DFT results

When orthorhombic Ca1 O6 Re2 Sr1 (space group #31) is calculated with r2SCAN, the calculated min. direct gap is 1.48 eV.
We ran r²SCAN fit to orders, mean field on cubic Ag1 Cr4 In1 Se8 (space group #216) and found that its mean-field Curie temperature from energy mapping is 356 K.
We ran PBE on Sc2Be17 (space group R-3m) and found that its average volume per atom is 9.4 Å³ per atom.
When RbSnF3 (space group R3m) is calculated with HSE06+D3, the calculated min. direct gap is 4.58 eV, the mass density is 4.13 g/cm^3 and the energy relative to competing phases is 89 meV/atom.
When tetragonal Ge1 Hf1 O6 Sr2 (space group #87) is calculated with r²SCANh, the formation energy is -3.09 eV atom⁻¹.
When TeO2F2 (space group R-3c) is calculated with HSE06, the calculated band gap Eg is 3.68 eV.
We ran r2SCAN on tetragonal B2 Mn1 Rh5 Sc2 (space group #127) (remark: the magnetic order is undecided) and found that its largest atomic magnetic moment is 3.89 Bohr magnetons, its magnetisation μ0M is 0.37 T, its magnitude of the spin polarisation of the Fermi-level density of states is 27 % and its energy of the lowest non-ferromagnetic order relative to the ferromagnetic state is 0.0 meV per magnetic atom.
We ran r²SCAN+U on tetragonal Cu1 O6 Sr2 U1 (space group #123) and found that its average volume per atom is 14.7 Å³ per atom.
When orthorhombic Pd3 Rb2 S4 (space group #69) is calculated with HSE06, the calculated min. direct gap is 2.28 eV.
When trigonal Be3 Cr1 H1 O5 (space group #164) is calculated with r²SCAN+rVV10, the formation energy is -2.56 eV atom⁻¹.
When monoclinic As1 Li7 O10 Si2 (space group #4) is calculated with HSE06, the calculated min. direct gap is 6.84 eV.
When monoclinic La2 Si4 Zr3 (space group #14) is calculated with r2SCAN, the net magnetic moment μ is 0.06 μB/atom.
We ran r2SCAN on orthorhombic As2 Rh3 Te1 Ti3 (space group #44) and found that its largest atomic magnetic moment is 0.44 Bohr magnetons, its magnetisation μ0M is 0.07 T, its magnitude of the spin polarisation of the Fermi-level density of states is 98 % and its energy of the lowest non-ferromagnetic order relative to the ferromagnetic state is 5 meV per magnetic atom.
We ran HSE06 on orthorhombic Cs1 Pa1 S3 (space group #62) and found that its calculated min. direct gap is 2.82 eV and its calculated fundamental gap including spin–orbit effects is 2.61 eV.
We ran HSE06 on BaAcTeF3 (space group P4/nmm) and found that its calculated band gap Eg is 1.90 eV.
We ran r2SCAN on PrAgS2 (space group P-421m) and found that its average volume per atom is 24.4 Å³ per atom.